Crystal	Symmetry	System	Theory	Volume [Å³ per atom]
hexagonal WVSe₂Te₂	P6̄m2	ferromagnetic configuration	LDA+U	21.5
monoclinic MgVAsO₆	Cm	-	r²SCAN	12.2
trigonal MnCoPI	P3m1	-	GGA-PBE	19.3
trigonal PbZnSSe	P3m1	pressurized to 4 GPa	WC	25.9